DFT results

formula	system	theory	remark	segregation energy E$_{seg}$, referenced to the lowest-energy site in bulk Cu (negative means segregation is favorable) [eV]
interstitial C atom at the asymmetric Σ75 interface joining (3 $\bar{4}$ 0) and (2 $\bar{1}$1 10) faces of fcc Cu grains, 52.2° misorientation	site ranked 10 of 70 from the most stable by a learned potential, 1.04 solute atoms per nm²	r²SCAN	not checked against measurements	-0.68